Computed values

When the (110) Au8Pd surface in #139 (12.2 Å thin film) is calculated with DFT-r2SCAN, the theoretical band gap E_g is 0.0 eV.
We ran DFT-PBEsol on the (010) BaGaSb3Sn surface in #11 (9.0 Å thin film) and found that its average nearest-neighbor distance is 2.874 angstrom, its film thickness measured between the outermost atomic centers is 7.958 angstrom and its shortest interatomic distance is 2.682 angstrom.
We ran SOGGA on a substitutional W impurity at the Mo site in MoNb2Si2 in #127 (site fraction 1/6) and found that its substitution energy E_sub is 0.3 eV.
When the (0001) CuPd3 surface in #194 (8.9 Å thin film) is calculated with DFT-PBEsol, the density of states N(E) averaged over approximately E_F ± 0.2 eV is 1.249 states/eV per atom.
When Al3La6Ni4RuSn in #187 is calculated with SG4, the density of states N(E) averaged over approximately E_F ± 0.4 eV is 0.865 states/eV per atom.
When a neutral Mg vacancy (next to 8 Mg, 2 Sc and 2 Zr) in Mg3ScZr2 in C2/m (36-atom cell) is calculated with DFT-r2SCAN, the average outward breathing displacement of the defect's nearest neighbours is 0.002 angstrom and the largest displacement of a host atom is 0.061 angstrom.
We ran DFT-r2SCAN on a neutral Mg vacancy in Mg2Pt5Sb in #55 (32-atom supercell) and found that its density of states N(E) averaged over approximately E_F ± 0.4 eV is 0.304 states/eV per atom.
When the (110) surface of MnAgZn in P4/nmm (3.9 Å film) is calculated with DFT-r2SCAN, the surface formation energy is 1.6 J/m2.
We ran DFT-r2SCAN on the (001) AuBiTe surface in #198 (10.3 Å thin film) and found that its theoretical smallest direct gap is 0.283 eV.
We ran HISS on Ag2Cl6MnPb in #148 and found that its magnetization M is 0.5 μ_B/atom.
When the (10-10) Cl6CrNaTl2 surface in #164 (17.9 Å thin film) is calculated with HSE12s, the CBM depth below vacuum is 3.4 eV.
We ran rVV10 on a free-standing 2D crystal of I2PdSe6 in #2 (2L) and found that its hole effective mass m_h* harmonically averaged over directions is 1.266 m0.